{"compound": "monoclinic HfO2", "system": "niobium-on-hafnium substitution next to a missing oxygen atom (Nb_Hf–V_O), charge -1, spin 1, on the O site with 4 Hf at a mean 2.20 Å, about C1 symmetry, nucleus: Hf with 7 O at 2.04 to 2.26 Å, 3.41 Å from the atom with the most spin", "method": "r2SCAN on HSE06 geometries", "∫(ρ↑ − ρ↓) dV over the atom's Voronoi cell [electrons]": 0.009}
{"compound": "hexagonal La2O3", "system": "bismuth-on-lanthanum substitution (Bi_La), charge +1, spin 1/2, about C3v symmetry, nucleus: Bi with 4 O at 2.13 to 2.14 Å, part of the defect, 2.13 Å from the atom with the most spin", "method": "PBEsol on HSE06 geometries", "remark": "this charge is never the stable one", "∫(ρ↑ − ρ↓) dV over the atom's Voronoi cell [electrons]": 0.166}
{"compound": "3C-SiC", "system": "phosphorus-on-silicon substitution next to a missing silicon atom (P_Si–V_Si), 3C polytype, charge -1, spin 1, about Cs symmetry, nucleus: Si with 4 C at 1.83 to 1.91 Å, 1.83 Å from the atom with the most spin, mean of 2 alike", "method": "HSE", "∫(ρ↑ − ρ↓) dV over the atom's Voronoi cell [electrons]": 0.009, "integrated s spin density inside the atomic PAW sphere [electrons]": -0.003, "spin-up minus spin-down p occupation in the atom's PAW sphere [electrons]": -0.005, "N_d↑ − N_d↓ in the atom's PAW sphere [electrons]": 0.009}
{"compound": "α-quartz SiO2", "space_group": "P3221, #154", "system": "iridium in an interstitial position (Ir_i), charge +2, spin 1/2, about C1 symmetry, nucleus: Si with 4 O at 1.58 to 1.68 Å, 2.94 Å from the atom with the most spin", "method": "HSE", "∫(ρ↑ − ρ↓) dV over the atom's Voronoi cell [electrons]": 0.000}
{"compound": "diamond cubic Si", "space_group": "Fd-3m", "system": "In on Si's site next to interstitial Cr, charge 0, spin 5/2, about C3v symmetry, nucleus: Si with 4 Si at 2.35 to 2.36 Å, 4.52 Å from the atom with the most spin, mean of 3 alike", "method": "r2SCAN on HSE06 geometries", "∫(ρ↑ − ρ↓) dV over the atom's Voronoi cell [electrons]": 0.009}
{"compound": "wurtzite GaN", "space_group": "P63mc", "system": "Mn on Ga's site next to interstitial F, charge +1, spin 1, about Cs symmetry, nucleus: F with 1 Mn at 1.85 Å and 2 Ga at 2.03 Å, part of the defect, 1.85 Å from the atom with the most spin", "method": "HSE", "remark": "may be spin-contaminated", "∫(ρ↑ − ρ↓) dV over the atom's Voronoi cell [electrons]": -0.007, "spin-up minus spin-down p occupation in the atom's PAW sphere [electrons]": -0.022}
{"compound": "zinc-blende SiGe", "space_group": "F-43m", "system": "Ga on Si's site next to interstitial H, an ordered alloy, charge -1, spin 1/2, about Cs symmetry, nucleus: Ge with 1 H at 1.72 Å, 2 Si at 2.36 Å and 1 Ga at 2.40 Å, 3.29 Å from the atom with the most spin", "method": "DD-PBE0 on HSE06 geometries", "remark": "this charge is never the stable one; probably depends on the cell's size", "∫(ρ↑ − ρ↓) dV over the atom's Voronoi cell [electrons]": 0.110}
{"compound": "bixbyite Y2O3", "system": "hafnium-on-yttrium substitution next to a nitrogen-on-oxygen substitution (Hf_Y–N_O), charge +1, spin 1/2, on the Y site with 6 O at a mean 2.28 Å, about C1 symmetry, nucleus: Y with 5 O at 2.21 to 2.31 Å and 1 N at 2.50 Å, 2.5 Å from the atom with the most spin", "method": "DD-PBE0 on HSE06 geometries", "∫(ρ↑ − ρ↓) dV over the atom's Voronoi cell [electrons]": 0.031}
{"compound": "monoclinic Ga2O3", "system": "lithium-on-gallium substitution next to hydrogen in an interstitial position (Li_Ga–H_i), charge 0, spin 1/2, on the Ga site with 4 O at a mean 1.84 Å, about C1 symmetry, nucleus: Ga with 4 O at 1.83 to 1.86 Å, 3.28 Å from the atom with the most spin", "method": "DD-PBE0 on HSE06 geometries", "∫(ρ↑ − ρ↓) dV over the atom's Voronoi cell [electrons]": -0.002}
{"compound": "ordered Hf0.5Zr0.5O2", "space_group": "Pc, #7", "system": "aluminum-on-zirconium substitution next to a tungsten-on-hafnium substitution (Al_Zr–W_Hf), polar orthorhombic phase, Hf and Zr in alternate (001) planes, charge 0, spin 1/2, about C1 symmetry, nucleus: W with 7 O at 1.91 to 2.25 Å, part of the defect and with the most spin", "method": "HSE", "∫(ρ↑ − ρ↓) dV over the atom's Voronoi cell [electrons]": 0.753, "integrated s spin density inside the atomic PAW sphere [electrons]": 0.040, "spin-up minus spin-down p occupation in the atom's PAW sphere [electrons]": 0.004, "N_d↑ − N_d↓ in the atom's PAW sphere [electrons]": 0.730}
{"compound": "InP", "system": "missing phosphorus atom next to hydrogen in an interstitial position (V_P–H_i), charge +1, spin 1/2, about Cs symmetry, nucleus: P with 4 In at 2.56 Å, 6.54 Å from the atom with the most spin", "method": "DD-PBE0 on HSE06 geometries", "remark": "this charge is never the stable one", "∫(ρ↑ − ρ↓) dV over the atom's Voronoi cell [electrons]": 0.014}
{"compound": "GaP", "system": "tellurium-on-phosphorus substitution next to a missing gallium atom (Te_P–V_Ga), charge -1, spin 1/2, about Cs symmetry, nucleus: Ga with 4 P at 2.35 to 2.38 Å, 2.35 Å from the atom with the most spin", "method": "r2SCAN on HSE06 geometries", "∫(ρ↑ − ρ↓) dV over the atom's Voronoi cell [electrons]": 0.003}
{"compound": "HfSiO4", "space_group": "I41/amd, #141", "system": "scandium-on-hafnium substitution (Sc_Hf), charge 0, spin 1/2, about C1 symmetry, nucleus: Hf with 8 O at 2.07 to 2.30 Å, 2.16 Å from the atom with the most spin", "method": "DD-PBE0 on HSE06 geometries", "remark": "a lower, rearranged state exists", "∫(ρ↑ − ρ↓) dV over the atom's Voronoi cell [electrons]": -0.012}
{"compound": "AlN", "system": "gold-on-aluminum substitution (Au_Al), charge +1, spin 3/2, about C3v symmetry, nucleus: Au with 4 N at 2.11 to 2.12 Å, part of the defect and with the most spin", "method": "DD-PBE0 on HSE06 geometries", "∫(ρ↑ − ρ↓) dV over the atom's Voronoi cell [electrons]": 0.803}
{"compound": "rutile SnO2", "system": "tantalum-on-tin substitution next to a zinc-on-tin substitution (Ta_Sn–Zn_Sn), charge 0, spin 1/2, about Cs symmetry, nucleus: Ta with 6 O at 1.86 to 2.09 Å, part of the defect, 4.92 Å from the atom with the most spin", "method": "HSE", "∫(ρ↑ − ρ↓) dV over the atom's Voronoi cell [electrons]": 0.000}
{"compound": "monoclinic ZrO2", "space_group": "P21/c", "system": "S on O's site, charge -1, spin 1/2, on the O site with 3 Zr at a mean 2.09 Å, about C1 symmetry, nucleus: Zr with 7 O at 2.07 to 2.28 Å, 3.17 Å from the atom with the most spin", "method": "HSE", "∫(ρ↑ − ρ↓) dV over the atom's Voronoi cell [electrons]": 0.169, "integrated s spin density inside the atomic PAW sphere [electrons]": 0.011, "spin-up minus spin-down p occupation in the atom's PAW sphere [electrons]": 0.001, "N_d↑ − N_d↓ in the atom's PAW sphere [electrons]": 0.119, "f-projected spin magnetization within the atom's PAW sphere [electrons]": 0.001}
{"compound": "tetragonal SrTiO3", "space_group": "I4/mcm", "system": "Mo on Ti's site, charge +1, spin 1/2, about C1 symmetry, nucleus: Mo with 6 O at 1.86 to 2.02 Å, part of the defect and with the most spin", "method": "DD-PBE0 on HSE06 geometries", "remark": "some of the distortion may be the host's own", "∫(ρ↑ − ρ↓) dV over the atom's Voronoi cell [electrons]": 0.666}
{"compound": "cubic diamond (C)", "system": "substitutional magnesium impurity next to a substitutional tin impurity (Mg_C–Sn_C), charge -1, spin 1/2, about C1 symmetry, nucleus: Sn with 6 C at 1.99 to 2.31 Å and 1 Mg at 2.30 Å, part of the defect, 3.47 Å from the atom with the most spin", "method": "PBEsol on HSE06 geometries", "∫(ρ↑ − ρ↓) dV over the atom's Voronoi cell [electrons]": 0.006}
{"compound": "c-In2O3", "system": "molybdenum-on-indium substitution next to a missing indium atom (Mo_In–V_In), charge +1, spin 1/2, on the In site with 6 O at a mean 2.18 Å and the In site with 6 O at a mean 2.19 Å, about C1 symmetry, nucleus: Mo with 6 O at 1.75 to 2.20 Å, part of the defect, 5.45 Å from the atom with the most spin", "method": "PBEsol on HSE06 geometries", "remark": "this charge is never the stable one", "∫(ρ↑ − ρ↓) dV over the atom's Voronoi cell [electrons]": 0.000}
{"compound": "wurtzite ZnO", "space_group": "P63mc", "system": "Ag on Zn's site next to Li on Zn's site, charge 0, spin 1, about Cs symmetry, nucleus: Ag with 4 O at 2.10 to 2.12 Å, part of the defect and with the most spin", "method": "DD-PBE0 on HSE06 geometries", "∫(ρ↑ − ρ↓) dV over the atom's Voronoi cell [electrons]": 0.590}
{"compound": "ZrSiO4", "space_group": "I41/amd, #141", "system": "lanthanum-on-zirconium substitution next to hydrogen in an interstitial position (La_Zr–H_i), charge +2, spin 1, about C1 symmetry, nucleus: La with 8 O at 2.32 to 2.48 Å and 1 H at 2.67 Å, part of the defect, 4.73 Å from the atom with the most spin", "method": "PBEsol on HSE06 geometries", "remark": "the defect's images may have set the spin's place", "∫(ρ↑ − ρ↓) dV over the atom's Voronoi cell [electrons]": 0.018}
{"compound": "β-Si3N4", "space_group": "P63/m", "system": "Ir on Si's site, charge -2, spin 1/2, about C1 symmetry, nucleus: Si with 4 N at 1.64 to 1.76 Å, 3.12 Å from the atom with the most spin", "method": "DD-PBE0 on HSE06 geometries", "remark": "the ground state is unsure", "∫(ρ↑ − ρ↓) dV over the atom's Voronoi cell [electrons]": 0.010}
{"compound": "α-Al2O3", "space_group": "R-3c, #167", "system": "carbon-on-aluminum substitution next to a chlorine-on-oxygen substitution (C_Al–Cl_O), charge +1, spin 1/2, about C1 symmetry, nucleus: C with 3 O at 1.35 to 1.41 Å, part of the defect and with the most spin", "method": "r2SCAN on HSE06 geometries", "∫(ρ↑ − ρ↓) dV over the atom's Voronoi cell [electrons]": 0.697}